Simulation summary

A defect pair of a B substitutional on Si and a P substitutional on Si in zircon-type hafnium(IV) silicate (charge +1, spin 1/2, about Cs symmetry, nucleus: P with 4 O at 1.54 Å, part of the defect, 5.03 Å from the atom with the most spin) was studied in hybrid DFT (HSE06) (remark: the isotropic part lacks core polarization), where its isotropic hfcc a(³¹P) equals -0.05 MHz and its dipolar ³¹P hyperfine coupling T (A∥ = A_iso + 2T) equals 0.25 MHz.
Within hybrid DFT (HSE06), a Zr substitutional on Ga in 3C-gallium monophosphide (charge -1, spin 1, about Td symmetry, nucleus: P with 4 Ga at 2.35 to 2.36 Å, 9.74 Å from the atom with the most spin, mean of 12 alike) (remark: the isotropic part lacks core polarization) is found to have an isotropic hfcc a(³¹P) of 2.23 MHz and a dipolar ³¹P hyperfine coupling T (A∥ = A_iso + 2T) of 0.12 MHz.
Within r2SCAN on HSE06 geometries, P on Si's site next to Zr on Si's site in α-quartz SiO2 (P3221) (charge 0, spin 1/2, about C1 symmetry, nucleus: P with 4 O at 1.58 to 1.73 Å, part of the defect and with the most spin) (remark: this charge is never the stable one; the isotropic part lacks core polarization) is found to have an isotropic hfcc a(³¹P) of 3326 MHz and a dipolar ³¹P hyperfine coupling T (A∥ = A_iso + 2T) of 147 MHz.